Calculated properties

clean Ge(100)-p(2×2) buckled-dimer surface after addition of 4.7 F atoms per nm², recoil ejection of GeF from the surface, 1.28 nm² cell, 0 K, one simulation of a 6.046 eV kick along the outward normal to the whole GeF unit, which is anchored by 3 Ge-Ge bonds and whose Ge sits 1.64 Å below the top atom; r2SCAN molecular dynamics; max atomic displacement (slab atoms, at the time of GeF escape) 1.34 Å
reaction Ni(CO)4* → Ni(CO)3* + CO* on Ni-terminated δ-Ni2Si(100) (axes b < a < c) precovered with 13.4 Si per nm², 1.05 nm² of surface per periodic cell; RPBE//rev-vdW-DF2; Ea,app (from the gas-phase reactant) 0.81 eV
splitting of SiH3-GeH3 (model cluster for SiGe) at its Si–Ge bond by the OH⁻ anion together with the N(CH3)4⁺ cation in aqueous medium, microsolvated by 3 additional H2O, c(preassociated etchant) = 1 mol/L, associative path; PBE0-D3(BJ)/SMD//B3LYP-D4 (remark: this method missed its lab check; ωB97M-V's barriers for Ge and SiGe are far above those from measured etch rates); free energy of activation ΔG_act (25 °C, max. rise from reactants or any prior minimum) 47.8 kJ/mol; log10 of the Eyring rate constant per bond (s⁻¹) at 25 °C and 1 M preassociated etchant 4.4
amorphous phase of WO3, one N2 molecule, one amorphous cell, at the diffusion path's bottleneck, nearest atom 3.34 Å from its center in the gas-free matrix, minimum penetrant–matrix distance N–O 3.12 Å; r2SCAN+rVV10 (remark: a learned potential made the glass; its cells are open ones, with large voids; the gas only turns or shifts at the saddle; the barrier is only a lower bound for its path; a lower path may be missing); diffusion jump length λ 0.3 Å; Δr_max of the glass atoms (initial to final state of the jump) 0.0 Å; energy barrier for that single jump from its higher-energy side at coarser settings 0.07 eV; single-hop migration barrier from the deeper site (coarser settings) 0.07 eV
gaseous TeH(NHMe), name: hydrido(methylamido)tellurium; G0W0@ωB97X-D3(BJ)//ωB97X-D3(BJ); ionization energy of occupied level 1, counted from the highest, degenerate levels grouped 8.4 eV
gaseous Se(NH2)(OiPr), name: amido(isopropoxo)selenium; binary-encounter-Bethe (BEB) theory on G0W0 levels//ωB97X-D3(BJ) (remark: not checked against measurements); total EI cross section (70 eV) 17.6 Å²; total EI cross section (100 eV) 17.1 Å²; total EI cross section (200 eV) 13.5 Å²; total EI cross section (500 eV) 7.90 Å²; total EI cross section (1000 eV) 4.78 Å²
amorphous Si4O5N2, reaction Si-N + HBr → Si-Br + H-N of one molecule with one Si-N bond, mean over 3 typical bonds; r2SCAN on r2SCAN+rVV10 geometries (remark: barely checked against measurements; a learned potential made the glass; probably about 0.2 eV too low, to judge by coupled cluster on molecules; many such bonds gave no path; at some sites the attacked bond doesn't fully break); reaction barrier measured from the free molecule and the empty glass 2.04 eV; activation barrier ΔE‡ referenced to the molecule's most stable precursor state at the bond 1.68 eV
polar orthorhombic Hf0.25Zr0.75O2 (space group 29) with cation-site Sc at 6.25% and compensating O vacancies on 1.56% of the O sublattice, fully relaxed, one Zr23Hf7Sc2O63 SQS, uniform shift-across (SA) switching path through Pbcm, O passing through the cation planes; HSE06 on r2SCAN+rVV10 geometries (remark: not checked against measurements); energy barrier for polarization reversal 168.8 meV per formula unit
zirconium disilicide in Cmcm, free-standing (010) nanofilm (thickness 0.99 nm), 6-atomic-layer slab, Si-terminated on both sides, unrelaxed spacing of 2.14 Å to the subsurface Zr layer; PBEsol + non-self-consistent spin-orbit coupling on rescaled r2SCAN geometries; g(EF), electronic density of states per atom at the Fermi level 0.948 states/(eV atom)
zinc orthostannate in P4122, Pt_Sn center, using elemental reference phases for the atomic chemical potentials; rev-vdW-DF2 with HSE06 band edges (remark: not checked against measurements); ΔHf (EF = E_VBM + Eg/2) 3.22 eV; energetically most favorable charge state, Fermi level halfway between VBM and CBM 0.00 e
α-phase Ga2O3 (space group R-3c) with 3.12% of the Ga atoms replaced by Mo (1.3×10²¹ cm⁻³), periodic dopants in charge state q = 0, undoped lattice parameters from r2SCAN, w/o SOC; LAK on r2SCAN geometries (remark: not checked against measurements; one dopant per cell can't show mixed charge states); free carriers per dopant in the host bands 0.00
aqueous oxidation of the Si-Si bond of SiH2(NH2)-SiH3 (a cluster model of silicon-rich nitride) by HO2⁻, stepwise oxidative pathway, 1 M etchant, 3 added explicit waters; LC-ωPBE-D3(BJ)/SMD//B3LYP-D4 (remark: this method missed its lab check); ΔG(separated reactants → product complex) at 25 °C -518.6 kJ/mol